Simulation summary

transition-state theory on rev-vdW-DF2//r2SCAN+rVV10 run on a-Si3N4 slab terminated by NH2 (4.3 nm⁻²) and NH (4.3 nm⁻²), reaction BuCCH → C6H10* (in which the surface's Si-N bond parts; BuCCH = 1-hexyne), 1.16 nm² cell, gas at 10 Pa (remark: this method missed its lab check on sticking probabilities; its edge-sharing tetrahedra may be unusually reactive; one patch of a glass that a learned potential made; the slab has a lower form; with estimated vibrations) finished: log10 of the rate constant of the reaction from the adsorbed state in s⁻¹ (250 °C) = -8.8
transition-state theory on rev-vdW-DF2//r2SCAN+rVV10 run on methylated amorphous SiO2 with 2.8 × 10¹⁴ Si-CH3/cm² and 1.4 × 10¹⁴ OH/cm² (SiOCH model), reaction O-H* + Ru(EtCp)(dmpd) → O-Ru(EtCp)* + Hdmpd (Ru(EtCp)(dmpd) = (2,4-dimethylpentadienyl)(ethylcyclopentadienyl)ruthenium) at a full inhibitor layer of butylphosphonic acid (bound by BuPO3H2 + OH* → PC4H10O3* + H2O; 0.7 per nm²), 1.45 nm² cell, gas at 10 Pa (remark: not checked against measurements; from a constrained structure, not a true saddle; one patch of a glass that a learned potential made; the slab may have a lower form; the top may be a constrained point on the way into the layer; with estimated vibrations) finished: log10 of the rate constant of the reaction from the adsorbed state in s⁻¹ (250 °C) = -6.8
transition-state theory on rev-vdW-DF2//r2SCAN+rVV10 run on bare Ru(0001) surface, reaction Ru(tmm)(CO)3 → Ru(tmm)(CO)2* + CO* (Ru(tmm)(CO)3 = tricarbonyl(trimethylenemethane)ruthenium) at a full inhibitor layer of methanesulfonic acid (bound by MeSO3H → CH3SO3* + ½ H2; 5.7 per nm²), less one molecule per cell,, 1.57 nm² cell, gas at 10 Pa (remark: not checked against measurements; a structure isn't fully relaxed; a surface atom is drawn up, over an unknown barrier; from a constrained structure, not a true saddle; the inhibitors move aside, over an unknown barrier; with estimated vibrations) finished: log10 of the rate constant of the reaction from the adsorbed state in s⁻¹ (250 °C) = -26.0
transition-state theory on optB88-vdW//r2SCAN+rVV10 run on amorphous HfO2 with 6.7 OH per nm², reaction Hf(NMe2)4 → HfC8H24N4(H)* (in which the surface's O-H bond parts, with what it took from the surface in brackets; Hf(NMe2)4 = tetrakis(dimethylamido)hafnium) at a full inhibitor layer of 3-hexyne (bound by hexyne + H* → C6H11*; 2.5 per nm²), 1.19 nm² cell, gas at 10 Pa (remark: not checked against measurements; one patch of a glass that a learned potential made; with estimated vibrations) finished: log10 of the rate constant of the reaction from the adsorbed state in s⁻¹ (250 °C) = 0.4
transition-state theory on rev-vdW-DF2//r2SCAN+rVV10 run on bare W(110) surface, reaction Mo(CO)6 → Mo(CO)5* + CO* at a full inhibitor layer of N,N-dimethylaniline (bound by PhNMe2 → C8H10N* + ½ H2; 2.0 per nm²), less one molecule per cell,, 1.48 nm² cell, gas at 10 Pa (remark: not checked against measurements; from a constrained structure, not a true saddle; other bonds change too; with estimated vibrations) finished: log10 of the rate constant of the reaction from the adsorbed state in s⁻¹ (250 °C) = 12.5
transition-state theory on rev-vdW-DF2//r2SCAN+rVV10 run on Cu2O(100) model of the Cu native oxide, with 5.6 bridging OH sites per nm², reaction RuCpEt(CO)2 → Ru(C5H5)(CO)2* + Et* (RuCpEt(CO)2 = dicarbonyl(cyclopentadienyl)(ethyl)ruthenium), 1.43 nm² cell, gas at 10 Pa (remark: this method missed its lab check on sticking probabilities; the saddle covers only part of the step; with estimated vibrations) finished: log10 of the rate constant of the reaction from the adsorbed state in s⁻¹ (250 °C) = 0.0
transition-state theory on optB88-vdW//r2SCAN+rVV10 run on a-Al2O3 slab with 7.2 surface OH per nm², reaction O-H* + MoO2Cl2 → O-MoO2Cl* + HCl at a full inhibitor layer of ethanol (bound by EtOH + OH* → C2H5O* + H2O; 5.4 per nm²), 1.11 nm² cell, gas at 10 Pa (remark: not checked against measurements; one patch of a glass that a learned potential made; the slab has a lower form; with estimated vibrations) finished: log10 of the rate constant of the reaction from the adsorbed state in s⁻¹ (400 °C) = 8.6
transition-state theory on optB88-vdW//r2SCAN+rVV10 run on clean TiN(100) surface, reaction Ru(tmm)(CO)3 → Ru(tmm)(CO)2* + CO* (Ru(tmm)(CO)3 = tricarbonyl(trimethylenemethane)ruthenium) at a full inhibitor layer of butylamine (bound by BuNH2 → C4H10N* + ½ H2; 5.6 per nm²), 1.78 nm² cell, gas at 10 Pa (remark: not checked against measurements; from a constrained structure, not a true saddle; its electronic state is in doubt; with estimated vibrations) finished: log10 of the rate constant of the reaction from the adsorbed state in s⁻¹ (250 °C) = -27.3
transition-state theory on rev-vdW-DF2//r2SCAN+rVV10 run on bare Mo(110) surface, reaction [C2H3O]* + Hf(NMe2)4 → NMe2* + [C2H3O]Hf(NMe2)3* (Hf(NMe2)4 = tetrakis(dimethylamido)hafnium) at a full inhibitor layer of acetic acid (bound by AcOH → C2H3O* + O* + ½ H2; 3.9 per nm²), 1.54 nm² cell, gas at 10 Pa (remark: not checked against measurements; with estimated vibrations) finished: log10 of the rate constant of the reaction from the adsorbed state in s⁻¹ (250 °C) = -0.3